First-principles data

Ti-Hf-Mo compound Ti$_2$HfMo$_2$ in No. 166 | MACE-MPA-0 (machine-learned potential) | stiffness matrix element C44: 60.46 GPa | Poisson's ratio from the Hill-averaged bulk and shear moduli: 0.340 | longitudinal acoustic velocity (polycrystalline average): 4.962 km/s | isotropic aggregate V$_S$: 2.442 km/s | θ$_D$ from the mean sound velocity: 316.1 K
CSbTi$_2$ in No. 166 | PET-OMat-S (machine-learned potential) | stiffness matrix element C44: 38.59 GPa | Poisson's ratio from the Hill-averaged bulk and shear moduli: 0.324 | longitudinal acoustic velocity (polycrystalline average): 5.543 km/s | isotropic aggregate V$_S$: 2.832 km/s | θ$_D$ from the mean sound velocity: 380.0 K
AsCuSeSn in No. 160 | SevenNet-l3i5 (machine-learned potential) | stiffness matrix element C44: 10.94 GPa | Poisson's ratio from the Hill-averaged bulk and shear moduli: 0.356 | longitudinal acoustic velocity (polycrystalline average): 3.669 km/s | isotropic aggregate V$_S$: 1.734 km/s | θ$_D$ from the mean sound velocity: 198.4 K
ruthenium nickel germanide RuNiGe in No. 129 | DFT (PBEsol) | stiffness matrix element C44: 37.42 GPa | largest atomic spin magnetic moment: 0.476 μ_B | direction-averaged Drude plasma frequency: 3.405 eV | in-plane Drude plasma frequency: 3.629 eV | bare c-axis plasma frequency ω$_p$,c: 2.907 eV | product of resistivity and electron mean free path, averaged over directions: 10.60 10⁻¹⁶ Ω m²
cadmium scandium oxide CdSc$_2$O in No. 160 | MACE-MPA-0 (machine-learned potential) | stiffness matrix element C44: 46.55 GPa | Poisson's ratio from the Hill-averaged bulk and shear moduli: 0.292 | longitudinal acoustic velocity (polycrystalline average): 5.846 km/s | isotropic aggregate V$_S$: 3.170 km/s | θ$_D$ from the mean sound velocity: 409.7 K
Mo-Ni compound MoNi$_4$ in No. 87 | PET-OMAD-S (machine-learned potential) | stiffness matrix element C44: 129.4 GPa | Poisson's ratio from the Hill-averaged bulk and shear moduli: 0.322 | longitudinal acoustic velocity (polycrystalline average): 6.022 km/s | isotropic aggregate V$_S$: 3.086 km/s | θ$_D$ from the mean sound velocity: 459.3 K
Co4Ni5 in I4/mmm | MACE-MPA-0 (machine-learned potential) | stiffness matrix element C44: 146.7 GPa | Poisson's ratio from the Hill-averaged bulk and shear moduli: 0.279 | longitudinal acoustic velocity (polycrystalline average): 6.452 km/s | isotropic aggregate V$_S$: 3.572 km/s | θ$_D$ from the mean sound velocity: 533.1 K
AlCu$_2$InPd$_2$Ti$_2$ in No. 115 | PET-OMat-S (machine-learned potential) | stiffness matrix element C44: 77.14 GPa | Poisson's ratio from the Hill-averaged bulk and shear moduli: 0.361 | longitudinal acoustic velocity (polycrystalline average): 4.888 km/s | isotropic aggregate V$_S$: 2.282 km/s | θ$_D$ from the mean sound velocity: 308.2 K
ScInS2 in R-3m | PET-OMAD-S (machine-learned potential) | stiffness matrix element C44: 25.86 GPa | Poisson's ratio from the Hill-averaged bulk and shear moduli: 0.264 | longitudinal acoustic velocity (polycrystalline average): 4.598 km/s | isotropic aggregate V$_S$: 2.603 km/s | θ$_D$ from the mean sound velocity: 309.6 K
magnesium cadmium zinc telluride MgCd$_2$Zn$_3$Te$_6$ in No. 156 | MACE-MPA-0 (machine-learned potential) | stiffness matrix element C44: 12.67 GPa | Poisson's ratio from the Hill-averaged bulk and shear moduli: 0.327 | longitudinal acoustic velocity (polycrystalline average): 3.403 km/s | isotropic aggregate V$_S$: 1.726 km/s | θ$_D$ from the mean sound velocity: 179.8 K
Ta-Rh-Al compound TaRh$_4$Al$_5$ in No. 123 | SevenNet-0 (machine-learned potential) | stiffness matrix element C44: 56.73 GPa | Poisson's ratio from the Hill-averaged bulk and shear moduli: 0.401 | longitudinal acoustic velocity (polycrystalline average): 5.521 km/s | isotropic aggregate V$_S$: 2.244 km/s | θ$_D$ from the mean sound velocity: 312.1 K
magnesium silver zirconium selenide MgAg$_2$ZrSe$_4$ in No. 121 | MACE-MPA-0 (machine-learned potential) | stiffness matrix element C44: 9.59 GPa | Poisson's ratio from the Hill-averaged bulk and shear moduli: 0.398 | longitudinal acoustic velocity (polycrystalline average): 3.208 km/s | isotropic aggregate V$_S$: 1.319 km/s | θ$_D$ from the mean sound velocity: 145.2 K